DFT results

Within HSE, LaPtBiO6 (lanthanum platinum bismuth oxide) in P312 is found to have a calculated band-gap energy of 2.95 eV.

Within HSE, SnCd4Se5 (tin cadmium selenide) in I-4 is found to have a calculated band-gap energy of 1.90 eV.

Within r²SCAN, MgCu2SnSe3Te in Cm is found to have a calculated band-gap energy of 0.21 eV.

Within HSE, Pt2CuIn intermetallic in Cmmm is found to have a calculated band-gap energy of 0.00 eV.

Within HSE06+D3(BJ), Sb4O2S2TeSe in Cm (-2% [010] uniaxial strain) is found to have a calculated band-gap energy of 1.11 eV.

Within CAM-B3LYP, YGe2NbO8 in I-4 (at the lattice parameters of ScGe2NbO8) is found to have a calculated band-gap energy of 7.89 eV.

Within TASK, Ge2Si in I4_1/amd (biaxially strained by -1% in the (110) plane) is found to have a calculated band-gap energy of 0.88 eV.

WOF3 in Cmcm (biaxially strained by +1.6% in the (100) plane) was studied in HISS+SOC, where its calculated band-gap energy equals 0.00 eV.

Within B3LYP, AgCuIn2Te4 in I-42m is found to have a calculated band-gap energy of 0.92 eV.

Within WC, BeMg2O3 in Imm2 is found to have a calculated band-gap energy of 4.07 eV.

Within HSE, TaZn2Sb (tantalum zinc antimonide) in I-4m2 is found to have a calculated band-gap energy of 0.00 eV.

Within HSE, RuPb2 in I4/mcm (at 1.5 GPa) is found to have a calculated band-gap energy of 0.00 eV.